DFT results

We ran rev-vdW-DF2 on an ordered monolayer of the phosphonic acid C4H11O3P (R-PO(OH)2 → RPO3H* + ½ H2, R = butyl) on bare Cu(100) (5.26 molecules per nm², 2 per cell) (remark: this kind of calculation missed its lab check; a proton has passed between the heads, so the equation gives their average form) and found that its monolayer thickness (from the uncoated surface's top atom to the molecules', not counting H) is 8.1 Å.